DFT results

HSE06 on r2SCAN geometries run on a-InGaZnO4 cooled at a rate of 270 × 10¹² K/s, O atom (bonded to 2 In, 1 Ga and 1 Zn; to 1 In, 1 Ga and 1 Zn without the defect; 2.89 Å from the defect) at an O vacancy holding one H (charge +1; as H on metal; the missing O was bonded to 2 In and 2 Ga; nearest metals Ga at 1.9 Å, In at 2.2 Å, Ga at 2.6 Å, In at 2.8 Å and In at 3.5 Å) (remark: such values missed their lab check; a learned potential made the glass) finished: C_Q(¹⁷O) = -3.78 MHz